r²SCAN+rVV10 gives the reaction O-H* + WF6 → O-WF5* + HF at a full inhibitor layer of bis(dimethylamino)dimethylsilane (bound by SiMe2(NMe2)2 + H* → SiC4H12N* + C2H7N; 2.1 per nm²) on a-SiO2 (4.1 OH/nm²) (1.45 nm² surface unit cell) (remark: one patch of a glass that a learned potential made; the slab has a lower form) a reacting H-F distance at the transition state of 1.19 Å, a reacting W-O distance at the transition state of 1.98 Å, a reacting O-H distance at the transition state (shortest of 3) of 1.01 Å, a reacting O-H distance at the transition state (longest of 3) of 1.54 Å and a reacting W-F distance at the transition state of 2.14 Å.

r²SCAN+rVV10 gives the reaction O-H* + MoOF4 → O-MoOF3* + HF at a full inhibitor layer of bis(dimethylamino)dimethylsilane (bound by SiMe2(NMe2)2 + H* → SiC4H12N* + C2H7N; 1.8 per nm²) on a-Al2O3 (7.2 OH/nm²) (1.11 nm² surface unit cell) (remark: one patch of a glass that a learned potential made; the slab has a lower form) a reacting H-F distance at the transition state of 1.20 Å, a reacting Mo-O distance at the transition state of 1.92 Å, a reacting O-H distance at the transition state of 1.17 Å and a reacting Mo-F distance at the transition state of 2.20 Å.